Simulation summary

r2SCAN+U run on β-V2Mn2O7 (C2/m) finished: volume increase of the Li-filled structure relative to the unfilled host = 3.0 %, average open-circuit voltage (OCV) for Li insertion = 1.93 V, energy above competing phases after full Li insertion = 97 meV atom⁻¹, inserted Li per f.u. = 2, avg. E_bind per interstitial Li atom = 1.93 eV
DFT-PBEsol run on PrNiSi2 (praseodymium nickel silicide) (Cmcm), (110) slab, no spin finished: E_surf = 1.56 J m-2
r2SCAN+rVV10 run on ZrAuGe2 (zirconium gold germanide) (P4/mmm), (111) slab finished: E_surf = 0.96 J m-2
DFT-r2SCAN run on Y2Ir2Si (yttrium iridium silicide) (C2/c), Cl interstitial defect (Cl_i) finished: E_bind (single Cl interstitial) = -0.14 eV, lattice volume expansion due to a single chlorine interstitial = 20.7 Å3, change in total magnetic moment of the cell on adding one Cl atom = 0.00 μ_B
PBE0 run on Sr7Mg16PtO24 (strontium magnesium platinum oxide) (Fmm2) finished: ρ_calc = 4.41 g/cm3, E_compound − E_competing phases = 122 meV atom⁻¹
DFT-r2SCAN run on ordered In0.2Al0.8Sb (Imm2) finished: ρ_calc = 4.52 g/cm3, E_compound − E_competing phases = 4 meV atom⁻¹, cohesive energy per atom = 3.21 eV atom⁻¹
r2SCAN+rVV10 run on AgMg2InTe4 (silver magnesium indium telluride) (I-42m), (102) slab finished: E_surf = 0.45 J m-2
DFT-r2SCAN run on CaAl2O4 (calcium aluminum oxide) (Pna21) finished: K0 = 99 GPa
r2SCAN+rVV10 run on Ga2AlTe3 (C2/m) finished: magnetization M = 0.00 μB per atom
DFT-r2SCAN run on ZrNi3Si2 (zirconium nickel silicide) (C2/m), (11-3) slab (remark: on (11−3), O next to Zr, H to Ni and Zr) finished: dissociation barrier of adsorbed H2O (r2SCAN) = 0.48 eV, r2SCAN energy of H2O fragments coadsorbed on neighboring sites = -1.83 eV, r2SCAN TS energy for H2O dissociation relative to the gas-phase molecule and clean surface = -0.607 eV
r2SCAN+rVV10 run on BaLaAgTe3 (barium lanthanum silver telluride) (Pnma) finished: calculated bandgap = 1.29 eV
r2SCAN+rVV10 run on La4Ru intermetallic (I41/amd) finished: degree of elongation of the equilibrium particle shape = 1, equilibrium crystal shape (ECS) flatness = 1.262, weighted surface energy of the Wulff shape = 0.85 J m-2, formation energy of a 5 nm nanoparticle = 0.022 eV atom⁻¹, ECS sphericity = 0.91